DFT results

With r²SCAN + SOC, we obtain for holes in Ba5Sb2O2 (P4/mmm) (remark: The undoped crystal's own electrons and holes change the coefficient by 10 μV/K or more up to 10¹⁸ per cm³ at 600 K and up to 10¹⁹ at 900 K, and the second set's often at heavier doping and lower temperature too. Those values hang on the gap, and on giving electrons and holes the same relaxation time. r2SCAN usually makes a gap too narrow. HSE06 gives these bands a gap of 0.68 eV) a Seebeck coefficient S at room temperature and doping concentration 1e+18 cm⁻³ of 330 μV K⁻¹, a Seebeck coefficient S at room temperature and doping concentration 1e+19 cm⁻³ of 156 μV K⁻¹, a Seebeck coefficient S at room temperature and doping concentration 1e+20 cm⁻³ of 69 μV K⁻¹ and a Seebeck coefficient S at room temperature and doping concentration 1e+21 cm⁻³ of 20 μV K⁻¹.